Simulation summary

Q: What does an independent-particle absorption spectrum (r2SCAN, shifted to G0W0's gap) give for Sb2O5 in C2/c (gap: G0W0, wavelength: 589, thickness: 500)?
A: The index of refraction at 589 nm is 2.04 and the optical birefringence at 589 nm is 0.068.
When it is measured, the refractive index is 2 (at 589 nm).